{"compound": "MoMn4SiC", "space_group": "No. 36", "method": "r2SCAN meta-GGA", "electron occupation of the 2p subshell per carbon atom": 3.5, "centroid of the occupied C 2p PDOS (EF = 0) [eV]": -5.05}
{"compound": "Cu2BSe3", "space_group": "No. 36", "method": "r2SCAN meta-GGA", "electron occupation of the 3d subshell per copper atom": 9.7, "centroid of the occupied Cu 3d PDOS (EF = 0) [eV]": -2.24, "electron occupation of the 2p subshell per boron atom": 2.3, "electron occupation of the 4p subshell per selenium atom": 4.5, "centroid of the occupied Se 4p PDOS (EF = 0) [eV]": -3.69}
{"compound": "Sc4InGaO", "space_group": "Cmcm", "method": "r2SCAN meta-GGA", "electron occupation of the 3d subshell per scandium atom": 1.7, "centroid of the occupied Sc 3d PDOS (EF = 0) [eV]": -2.10, "electron occupation of the 5s subshell per indium atom": 1.3, "centroid of the occupied In 5s PDOS (EF = 0) [eV]": -6.00, "electron occupation of the 5p subshell per indium atom": 2.8, "centroid of the occupied In 5p PDOS (EF = 0) [eV]": -1.81}
{"compound": "Ba11In6O3", "space_group": "No. 140", "method": "r2SCAN meta-GGA", "electron occupation of the 5p subshell per barium atom": 5.9, "centroid of the occupied Ba 5p PDOS (EF = 0) [eV]": -14.02, "electron occupation of the 5s subshell per indium atom": 1.5, "centroid of the occupied In 5s PDOS (EF = 0) [eV]": -4.94, "electron occupation of the 5p subshell per indium atom": 2.9, "centroid of the occupied In 5p PDOS (EF = 0) [eV]": -0.86}
{"compound": "ScHfRuAl", "space_group": "P4mm", "method": "r2SCAN meta-GGA", "electron occupation of the 3d subshell per scandium atom": 1.8, "centroid of the occupied Sc 3d PDOS (EF = 0) [eV]": -2.48, "electron occupation of the 5d subshell per hafnium atom": 3.0, "centroid of the occupied Hf 5d PDOS (EF = 0) [eV]": -2.87, "electron occupation of the 4d subshell per ruthenium atom": 7.4, "centroid of the occupied Ru 4d PDOS (EF = 0) [eV]": -2.92}
{"compound": "Ta4BTe8", "space_group": "No. 55", "method": "r2SCAN+rVV10", "electron occupation of the 5d subshell per tantalum atom": 4.0, "centroid of the occupied Ta 5d PDOS (EF = 0) [eV]": -2.93, "electron occupation of the 2p subshell per boron atom": 2.7, "centroid of the occupied B 2p PDOS (EF = 0) [eV]": -3.55, "electron occupation of the 5s subshell per tellurium atom": 1.8, "centroid of the occupied Te 5s PDOS (EF = 0) [eV]": -11.47}
{"compound": "Co2(SeO3)F2", "space_group": "No. 62", "method": "r2SCAN+U", "electron occupation of the 3d subshell per cobalt atom": 7.2, "barycentre of the filled part of the Co 3d band referenced to the valence band edge Ev [eV]": -2.23, "electron occupation of the 4p subshell per selenium atom": 2.1, "barycentre of the filled part of the Se 4p band referenced to the valence band edge Ev [eV]": -5.16, "electron occupation of the 2p subshell per oxygen atom": 5.0, "barycentre of the filled part of the O 2p band referenced to the valence band edge Ev [eV]": -3.35}
{"compound": "C30H16CuN6O2", "space_group": "No. 2", "method": "r2SCAN+rVV10", "electron occupation of the 2p subshell per nitrogen atom": 3.5, "barycentre of the filled part of the N 2p band referenced to the valence band edge Ev [eV]": -4.58, "electron occupation of the 1s subshell per hydrogen atom": 0.7, "barycentre of the filled part of the H 1s band referenced to the valence band edge Ev [eV]": -6.43}
{"compound": "Rb2PbF6 (rubidium hexafluoroplumbate)", "space_group": "No. 164", "method": "r2SCAN meta-GGA", "electron occupation of the 2p subshell per fluorine atom": 5.6, "barycentre of the filled part of the F 2p band referenced to the valence band edge Ev [eV]": -0.75}
{"compound": "BaSrAgAu", "space_group": "No. 216", "method": "r2SCAN meta-GGA", "electron occupation of the 5p subshell per barium atom": 6.0, "centroid of the occupied Ba 5p PDOS (EF = 0) [eV]": -14.06, "electron occupation of the 4d subshell per silver atom": 9.9, "centroid of the occupied Ag 4d PDOS (EF = 0) [eV]": -5.00, "electron occupation of the 5d subshell per gold atom": 9.9, "centroid of the occupied Au 5d PDOS (EF = 0) [eV]": -4.44}
{"compound": "UO2(SeO4)", "space_group": "P21/c", "method": "r2SCAN meta-GGA", "electron occupation of the 2p subshell per oxygen atom": 4.6, "barycentre of the filled part of the O 2p band referenced to the valence band edge Ev [eV]": -2.16}
{"compound": "Ti4IrN2", "space_group": "No. 63", "method": "r2SCAN meta-GGA", "electron occupation of the 3d subshell per titanium atom": 2.7, "centroid of the occupied Ti 3d PDOS (EF = 0) [eV]": -2.70, "electron occupation of the 5d subshell per iridium atom": 7.9, "centroid of the occupied Ir 5d PDOS (EF = 0) [eV]": -3.57, "electron occupation of the 2p subshell per nitrogen atom": 4.2, "centroid of the occupied N 2p PDOS (EF = 0) [eV]": -5.20}
{"compound": "TlBiCdTe3", "space_group": "No. 11", "method": "r2SCAN+rVV10", "electron occupation of the 4d subshell per cadmium atom": 10, "barycentre of the filled part of the Cd 4d band referenced to the valence band edge Ev [eV]": -8.37, "electron occupation of the 5s subshell per tellurium atom": 1.8, "barycentre of the filled part of the Te 5s band referenced to the valence band edge Ev [eV]": -10.33, "electron occupation of the 5p subshell per tellurium atom": 4.5, "barycentre of the filled part of the Te 5p band referenced to the valence band edge Ev [eV]": -1.73}
{"compound": "PdAu6In2", "space_group": "No. 12", "method": "r2SCAN meta-GGA", "electron occupation of the 5p subshell per indium atom": 2.3, "centroid of the occupied In 5p PDOS (EF = 0) [eV]": -4.34}
{"compound": "CaMn2C2", "space_group": "No. 70", "method": "r2SCAN meta-GGA", "electron occupation of the 3d subshell per manganese atom": 5.7, "centroid of the occupied Mn 3d PDOS (EF = 0) [eV]": -2.89, "electron occupation of the 2p subshell per carbon atom": 3.6, "centroid of the occupied C 2p PDOS (EF = 0) [eV]": -4.02}
{"compound": "Heusler SmAg2In", "method": "r2SCAN meta-GGA", "electron occupation of the 5d subshell per samarium atom": 2.4, "centroid of the occupied Sm 5d PDOS (EF = 0) [eV]": -2.22, "electron occupation of the 4d subshell per silver atom": 9.7, "centroid of the occupied Ag 4d PDOS (EF = 0) [eV]": -5.07, "electron occupation of the 5s subshell per indium atom": 1.2, "centroid of the occupied In 5s PDOS (EF = 0) [eV]": -5.81}
{"compound": "Co4MnS8", "space_group": "No. 12", "method": "r2SCAN meta-GGA", "electron occupation of the 3d subshell per cobalt atom": 7.6, "centroid of the occupied Co 3d PDOS (EF = 0) [eV]": -1.95, "electron occupation of the 3d subshell per manganese atom": 5.3, "centroid of the occupied Mn 3d PDOS (EF = 0) [eV]": -3.45, "electron occupation of the 3p subshell per sulfur atom": 4.5, "centroid of the occupied S 3p PDOS (EF = 0) [eV]": -3.83}
{"compound": "KTlSeO3", "space_group": "No. 164", "method": "r2SCAN meta-GGA", "electron occupation of the 4p subshell per selenium atom": 2.2, "barycentre of the filled part of the Se 4p band referenced to the valence band edge Ev [eV]": -4.87, "electron occupation of the 2p subshell per oxygen atom": 4.9, "barycentre of the filled part of the O 2p band referenced to the valence band edge Ev [eV]": -2.46}
{"compound": "Ba2CuAsP", "space_group": "No. 36", "method": "r2SCAN+rVV10", "electron occupation of the 4p subshell per arsenic atom": 4.5, "centroid of the occupied As 4p PDOS (EF = 0) [eV]": -1.44, "electron occupation of the 3p subshell per phosphorus atom": 4.7, "centroid of the occupied P 3p PDOS (EF = 0) [eV]": -1.89}
{"compound": "YAgZn2", "space_group": "No. 225", "method": "r2SCAN meta-GGA", "electron occupation of the 4d subshell per yttrium atom": 3.1, "centroid of the occupied Y 4d PDOS (EF = 0) [eV]": -2.05, "electron occupation of the 4d subshell per silver atom": 9.8, "centroid of the occupied Ag 4d PDOS (EF = 0) [eV]": -4.94, "electron occupation of the 3d subshell per zinc atom": 9.9, "centroid of the occupied Zn 3d PDOS (EF = 0) [eV]": -7.48}
{"compound": "Tl2Po3", "space_group": "No. 15", "method": "r2SCAN+rVV10", "electron occupation of the 6s subshell per thallium atom": 1.9, "barycentre of the filled part of the Tl 6s band referenced to the valence band edge Ev [eV]": -5.46, "electron occupation of the 6p subshell per thallium atom": 1.2, "barycentre of the filled part of the Tl 6p band referenced to the valence band edge Ev [eV]": -3.86, "electron occupation of the 6p subshell per polonium atom": 4.0, "barycentre of the filled part of the Po 6p band referenced to the valence band edge Ev [eV]": -2.38}
{"compound": "La6CO2N3", "space_group": "No. 12", "method": "r2SCAN meta-GGA", "electron occupation of the 2p subshell per oxygen atom": 4.8, "centroid of the occupied O 2p PDOS (EF = 0) [eV]": -4.42, "electron occupation of the 2p subshell per nitrogen atom": 4.0, "centroid of the occupied N 2p PDOS (EF = 0) [eV]": -2.45}
{"compound": "La3HfP5", "space_group": "No. 193", "method": "r2SCAN meta-GGA", "electron occupation of the 5d subshell per lanthanum atom": 2.0, "electron occupation of the 4f subshell per lanthanum atom": 0.2, "centroid of the occupied La 4f PDOS (EF = 0) [eV]": -1.54, "electron occupation of the 5d subshell per hafnium atom": 2.9, "electron occupation of the 3p subshell per phosphorus atom": 3.7, "centroid of the occupied P 3p PDOS (EF = 0) [eV]": -2.30}
{"compound": "ScPtAlSi", "space_group": "No. 12", "method": "r2SCAN meta-GGA", "electron occupation of the 3p subshell per silicon atom": 3.0, "centroid of the occupied Si 3p PDOS (EF = 0) [eV]": -4.56}